Computed values

When a neutral N interstitial in Ag3In4Sn (P3m1) (32-atom cell) is calculated with SOGGA11 (remark: doubtful), the mean density of states in a window of roughly ±0.4 eV centred on E_F is 0.378 states/eV per atom. When a Hf_Ti center in Ti₆Rh₇Al₁₆ intermetallic (No. 225) (on 1 of 6 sublattice sites) is calculated with hybrid DFT (HSE06), the mean density of states in a window of roughly ±0.4 eV centred on E_F is 0.393 states/eV per atom. When W substituting for Ge in Ti4Co7Ge6 (Im-3m) (1 in 12) is calculated with r2SCAN+rVV10, the mean density of states in a window of roughly ±0.4 eV centred on E_F is 0.565 states/eV per atom. When a V_Ge× center in LaZnRhGe₂ (lanthanum zinc rhodium germanide) (No. 119) (periodic cell with 25 atoms) is calculated with hybrid DFT (HSE06), the mean density of states in a window of roughly ±0.4 eV centred on E_F is 0.436 states/eV per atom. When a V_Sb× center (site 1 of 3) in MgLa₂Ni₃Sb₄ (magnesium lanthanum nickel antimonide) (No. 115) (periodic cell with 30 atoms) is calculated with MS-B86bl, the mean density of states in a window of roughly ±0.4 eV centred on E_F is 0.404 states/eV per atom. We ran mBEEF on a V_N× center (site 3 of 4) in Al₆N₄PSb (No. 8) (periodic cell with 24 atoms) and found that its mean density of states in a window of roughly ±0.4 eV centred on E_F is 0.119 states/eV per atom. When a neutral Ca-on-Cu antisite in Ca4IrCu (C2/c) (24-atom cell) is calculated with mBEEF, the mean density of states in a window of roughly ±0.4 eV centred on E_F is 0.615 states/eV per atom. We ran DFT (PBEsol) on Ti₂Mo₃Si₃ (titanium molybdenum silicide) (No. 15) and found that its mean density of states in a window of roughly ±0.4 eV centred on E_F is 0.632 states/eV per atom.